Within DFT (PBEsol), Ba<sub>2</sub>Zn<sub>3</sub>Ag [R-3m] is found to have an elastic stiffness coefficient c<sub>33</sub> of 53.99 GPa, an elastic stiffness coefficient c<sub>44</sub> of 18.19 GPa, a polarization-averaged intraband plasma energy of 4.339 eV, an intraband plasma energy for polarisation parallel to the basal plane of 4.423 eV, a c-axis Drude plasma frequency of 4.164 eV and an orientationally averaged ρλ figure of merit of 11.24 10⁻¹⁶ Ω m².
Within DFT (PBEsol), RbNaLi<sub>2</sub>Se<sub>2</sub> [P4mm] is found to have an elastic stiffness coefficient c<sub>33</sub> of 25.17 GPa, an elastic stiffness coefficient c<sub>44</sub> of 8.12 GPa, a Poisson's ratio (Voigt–Reuss–Hill average) of 0.264, a longitudinal acoustic velocity (polycrystalline average) of 3.410 km s⁻¹, a speed of sound (shear waves, polycrystal) of 1.932 km s⁻¹ and a θ<sub>D</sub> from the mean sound velocity of 221.2 K.
Within DFT (PBEsol), Ca<sub>3</sub>MgC<sub>4</sub>N<sub>8</sub> [R-3m] is found to have an elastic stiffness coefficient c<sub>33</sub> of 236.5 GPa, an elastic stiffness coefficient c<sub>44</sub> of 6.75 GPa, a frequency of the highest optical mode at Γ in the computed cell of 2102 cm^-1, a MgCN<sub>2</sub>–CaCN<sub>2</sub> mixing energy (R-3m endmembers as reference) of 17.96 meV per atom and a Poisson's ratio (Voigt–Reuss–Hill average) of 0.376.
Within hybrid DFT (HSE06), ZrWMo<sub>2</sub>Si<sub>8</sub> [P4/mmm] is found to have an elastic stiffness coefficient c<sub>33</sub> of 435.6 GPa, an elastic stiffness coefficient c<sub>44</sub> of 200.6 GPa, a Poisson's ratio (Voigt–Reuss–Hill average) of 0.169, a longitudinal acoustic velocity (polycrystalline average) of 7.904 km s⁻¹, a speed of sound (shear waves, polycrystal) of 4.990 km s⁻¹ and a θ<sub>D</sub> from the mean sound velocity of 678.4 K.
Within DFT (PBEsol), Ta2WMoP4 [P3m1, trigonal] is found to have an elastic stiffness coefficient c<sub>33</sub> of 469.2 GPa, an elastic stiffness coefficient c<sub>44</sub> of 223.9 GPa, a Poisson's ratio (Voigt–Reuss–Hill average) of 0.245, a longitudinal acoustic velocity (polycrystalline average) of 6.236 km s⁻¹, a speed of sound (shear waves, polycrystal) of 3.624 km s⁻¹ and a θ<sub>D</sub> from the mean sound velocity of 487.9 K.
Within hybrid DFT (HSE06), Ca2IrGaN [P4/mmm] is found to have an elastic stiffness coefficient c<sub>33</sub> of 405.4 GPa, an elastic stiffness coefficient c<sub>44</sub> of 47.48 GPa, a Poisson's ratio (Voigt–Reuss–Hill average) of 0.278, a longitudinal acoustic velocity (polycrystalline average) of 4.843 km s⁻¹, a speed of sound (shear waves, polycrystal) of 2.688 km s⁻¹ and a θ<sub>D</sub> from the mean sound velocity of 333.6 K.
Within DFT (r2SCAN), MgAl<sub>2</sub>Se<sub>4</sub> [P-42m] is found to have an elastic stiffness coefficient c<sub>33</sub> of 59.77 GPa, an elastic stiffness coefficient c<sub>44</sub> of 26.08 GPa, a Poisson's ratio (Voigt–Reuss–Hill average) of 0.284, a longitudinal acoustic velocity (polycrystalline average) of 4.482 km s⁻¹, a speed of sound (shear waves, polycrystal) of 2.461 km s⁻¹ and a θ<sub>D</sub> from the mean sound velocity of 278.5 K.
Within DFT (r2SCAN), Ga<sub>2</sub>B<sub>2</sub>As<sub>3</sub>Sb [R3m] is found to have an elastic stiffness coefficient c<sub>33</sub> of 214.9 GPa, an elastic stiffness coefficient c<sub>44</sub> of 56.22 GPa, a Poisson's ratio (Voigt–Reuss–Hill average) of 0.208, a Vickers hardness H<sub>V</sub> from an empirical formula of 9.701 GPa, a longitudinal acoustic velocity (polycrystalline average) of 5.647 km s⁻¹ and a speed of sound (shear waves, polycrystal) of 3.430 km s⁻¹.
Within DFT (PBEsol), Li<sub>2</sub>LaInO<sub>4</sub> [I-42m] is found to have an elastic stiffness coefficient c<sub>33</sub> of 97.79 GPa, an elastic stiffness coefficient c<sub>44</sub> of 25.15 GPa, a Poisson's ratio (Voigt–Reuss–Hill average) of 0.342, a longitudinal acoustic velocity (polycrystalline average) of 4.955 km s⁻¹, a speed of sound (shear waves, polycrystal) of 2.428 km s⁻¹ and a θ<sub>D</sub> from the mean sound velocity of 351.4 K.
K<sub>5</sub>AgO<sub>2</sub>S [P4/mmm] was studied in hybrid DFT (HSE06), where its elastic stiffness coefficient c<sub>33</sub> equals 63.54 GPa, its elastic stiffness coefficient c<sub>44</sub> equals 7.74 GPa, its Poisson's ratio (Voigt–Reuss–Hill average) equals 0.304, its longitudinal acoustic velocity (polycrystalline average) equals 4.161 km s⁻¹, its speed of sound (shear waves, polycrystal) equals 2.209 km s⁻¹ and its θ<sub>D</sub> from the mean sound velocity equals 242.4 K.
SrPt2Ga3 [P6/mmm] was studied in DFT (r2SCAN), where its elastic stiffness coefficient c<sub>33</sub> equals 219.8 GPa, its elastic stiffness coefficient c<sub>44</sub> equals 36.91 GPa, its Poisson's ratio (Voigt–Reuss–Hill average) equals 0.345, its longitudinal acoustic velocity (polycrystalline average) equals 3.915 km s⁻¹, its speed of sound (shear waves, polycrystal) equals 1.904 km s⁻¹ and its θ<sub>D</sub> from the mean sound velocity equals 239.7 K.
Within DFT (PBEsol), Mg<sub>2</sub>Pb<sub>2</sub>SnS<sub>5</sub> [R3m] is found to have an elastic stiffness coefficient c<sub>33</sub> of 107.8 GPa, an elastic stiffness coefficient c<sub>44</sub> of 45.62 GPa, a Poisson's ratio (Voigt–Reuss–Hill average) of 0.282, a longitudinal acoustic velocity (polycrystalline average) of 4.469 km s⁻¹, a speed of sound (shear waves, polycrystal) of 2.462 km s⁻¹ and a θ<sub>D</sub> from the mean sound velocity of 291.4 K.